Calculated properties

According to r2SCAN, the (10-10) surface of γ-MoC (P-6m2) has an E_surf of 3.10 J/m².
At the r2SCAN level, the (111) surface of GdCo2Ni2B (Cmm2) shows an E_surf of 2.05 J/m².